First-principles data

Calculations on a vacancy on the Hf sublattice in ordered Hf0.5Zr0.5O2 (Pc, #7) (polar orthorhombic phase, Hf and Zr in alternate (001) planes, charge -3, spin 1/2, about C1 symmetry, nucleus: Zr with 7 O at 2.03 to 2.31 Å, 4.14 Å from the atom with the most spin) with r2SCAN on HSE06 geometries (remark: this charge is never the stable one; the isotropic part lacks core polarization; in a test radical the isotropic part was over 25% off the all-electron value) yield an axial ⁹¹Zr hyperfine coupling b (A∥ = a + 2b) of -3.69 MHz.
Calculations on the C-vacancy pair (C(O)–V(O)) in monoclinic ZrO2 (charge -1, spin 1/2, on the O site with 4 Zr at a mean 2.21 Å and the O site with 3 Zr at a mean 2.09 Å, about C1 symmetry, nucleus: Zr with 5 O at 2.11 to 2.20 Å and 1 C at 2.12 Å, 4.15 Å from the atom with the most spin) with PBEsol on HSE06 geometries (remark: hardly checked against measurements for such a metal; the orbital term is left out, and may be large; the isotropic part lacks core polarization) yield an axial ⁹¹Zr hyperfine coupling b (A∥ = a + 2b) of -5.74 MHz.